Task: estimate the r2SCAN+rVV10 result for monoclinic SnSTe (space group C2/m) (+1.6% equibiaxial strain in (100)) (remark: without LO-TO splitting).
Answer: highest Γ-point phonon frequency 276 cm^-1

Task: estimate the DFT-r2SCAN result for orthorhombic Y2RuNiZn (space group Imm2) (+2% equibiaxial strain in (001)) (remark: without LO-TO splitting).
Answer: highest Γ-point phonon frequency 195 cm^-1

Q: What does r2SCAN+D3(BJ) give for monoclinic Au2N2C2SO (space group Pm) (remark: without LO-TO splitting)?
A: The highest Γ-point phonon frequency is 2270 cm^-1.

Task: estimate the MACE-MPA-0 (machine-learned potential) result for cubic NiZnTe (space group F-43m) (remark: without LO-TO splitting).
Answer: highest Γ-point phonon frequency 151 cm^-1